Simulation summary

ωB97M-V/SMD//B3LYP-D4 with no outer waters run on the aqueous equilibrium [MoOF5(OH)]²⁻ + HF ⇌ [MoOF6]²⁻ + H2O (remark: not checked against measurements, and ωB97M-V/SMD's mean absolute error on binding constants is 8.1 log units) finished: common logarithm of the reaction equilibrium constant at 25 °C = 6.5, standard Gibbs free energy change for the reaction at 25 °C = -37.2 kJ/mol
ωB97M-V/SMD//B3LYP-D4 with no outer waters run on the aqueous equilibrium [Ti(OH)4(H2O)2] + C4H6O5 ⇌ [Ti(C4H3O5)(OH)(H2O)2] + 3 H2O, ligand, in any protonation state: L-malate (remark: not checked against measurements, and ωB97M-V/SMD's mean absolute error on binding constants is 8.1 log units) finished: common logarithm of the reaction equilibrium constant at 25 °C = 10.5, standard Gibbs free energy change for the reaction at 25 °C = -60.0 kJ/mol
r2SCAN-D4/SMD//B3LYP-D4 with 12 explicit outer waters run on the aqueous equilibrium [Sb(OH)3] + C5H8O2 ⇌ [Sb(C5H7O2)(OH)2] + H2O, ligand, in any protonation state: acetylacetonate (remark: not checked against measurements, and ωB97M-V/SMD's mean absolute error on binding constants is 1.8 log units) finished: common logarithm of the reaction equilibrium constant at 25 °C = -0.2
ωB97M-V/C-PCM//B3LYP-D4 with no outer waters run on the aqueous equilibrium [Ti(OH)4(H2O)2] + C9H7NO ⇌ [Ti(C9H6NO)(OH)3(H2O)] + 2 H2O, ligand, in any protonation state: 8-hydroxyquinolinate (remark: not checked against measurements, and ωB97M-V/SMD's mean absolute error on binding constants is 8.1 log units) finished: common logarithm of the reaction equilibrium constant at 25 °C = 9.3
ωB97M-V/C-PCM//B3LYP-D4 with no outer waters run on formation of [Si(C₂O₄)₂(OH)(H₂O)]⁻ and H₂O from [Si(C₂O₄)(OH)₃]⁻ and C₂H₂O₄ in aqueous media, ligand, in any protonation state: oxalate (remark: not checked against measurements, and ωB97M-V/SMD's mean absolute error on binding constants is 8.1 log units) finished: common logarithm of the reaction equilibrium constant at 25 °C = 3.4
ωB97M-V/SMD//B3LYP-D4 with 12 explicit outer waters plus a DLPNO-CCSD(T) correction found without them run on complexation reaction [Sn(OH)₄(H₂O)₂] + C₂H₄O₂ ⇌ [Sn(C₂H₃O₂)(OH)₃(H₂O)₂] + H₂O in aqueous medium, ligand, in any protonation state: acetate (remark: not checked against measurements, and ωB97M-V/SMD's mean absolute error on binding constants is 1.8 log units) finished: common logarithm of the reaction equilibrium constant at 25 °C = 3.9
DLPNO-CCSD(T)/CBS//B3LYP-D4 plus ωB97M-V/SMD solvation with no outer waters run on binding of neutral C₂H₆O₂ to [Hf(OH)₄(H₂O)₂] in water yielding [Hf(C₂H₅O₂)(OH)₃(H₂O)] and 2 H₂O, ligand, in any protonation state: ethylene glycol (remark: not checked against measurements, and ωB97M-V/SMD's mean absolute error on binding constants is 8.1 log units) finished: common logarithm of the reaction equilibrium constant at 25 °C = 1.8
ωB97M-V/SMD//B3LYP-D4 with 12 explicit outer waters run on binding of neutral C₃H₄O₄ to [Ti(OH)₄(H₂O)₂] in water yielding [TiO(C₃H₂O₄)(H₂O)₃] and 2 H₂O, ligand, in any protonation state: malonate (remark: not checked against measurements, and ωB97M-V/SMD's mean absolute error on binding constants is 1.8 log units) finished: common logarithm of the reaction equilibrium constant at 25 °C = 11.0, standard Gibbs free energy change for the reaction at 25 °C = -62.7 kJ/mol